Simulation summary

Ba3In2(PO4)4 (P21/c); DFT-HSE06; formation energy: -2.6 eV per atom